Calculated properties

Task: estimate the hybrid DFT (HSE06) result for SnO2 [Pnma] (on the lattice of PbO2).
Answer: calculated band gap 1.9 eV
Measurements on unstrained SnO2 (P42/mnm) find a band gap of 3.54 eV.

Q: What does LAK give for Au7Sn [Fm-3m]?
A: The energy of formation is 0.0 eV/atom.

Task: estimate the DFT (PBEsol) result for Ti₂V₃Mn [R3̄m, no. 166].
Answer: volume 14 Å³/atom

Task: estimate the DFT (PBEsol) result for TiZr3O8 [I-42m].
Answer: volume 11 Å³/atom

Q: What does PET-OMAD-S (machine-learned potential) give for NaZr2BiTe2 [R-3m] (remark: without LO-TO splitting)?
A: The top optical phonon is 210 cm-1.

Q: What does r2SCAN+SOC give for Y₄SiGeS₂ [I4̄m2, no. 119]?
A: The volume is 23 Å³/atom.

Q: What does vdW-DF3-opt1 give for Ti₆InGaN₂ [Fm3̄m, no. 225]?
A: The energy of formation is -1.1 eV/atom.

Q: What does PET-OMAD-S (machine-learned potential) give for Ta2TiVSi4 [Pmm2]?
A: The lowest optical phonon at the zone centre (negative if imaginary) is 104.1 cm⁻¹.

Task: estimate the PET-OMAD-S+D3(BJ) (machine-learned potential) result for InAlTe₃ [P2₁/m, no. 11] (same cell size and shape as BiAlTe₃).
Answer: lowest optical phonon at the zone centre (negative if imaginary) 33.74 cm⁻¹

Task: estimate the r2SCAN+rVV10 result for NiC2N2SeS [Cm] (+3% uniaxial strain along [010]).
Answer: lattice constant a 10.49 Å, lattice constant b 3.800 Å, lattice constant c 6.039 Å, density 3.147 g/cm³, mean distance to the nearest neighbour 1.431 Å and shortest distance from N to its first shell of neighbours 1.162 Å

Task: estimate the MACE-MPA-0 (machine-learned potential) result for In₃GaAl₂As₆ [P3m1, no. 156].
Answer: energy of formation -0.3 eV/atom

Task: estimate the WC result for Ca₂Co₃Cu [R3̄m, no. 166].
Answer: net moment 0.6 μB/atom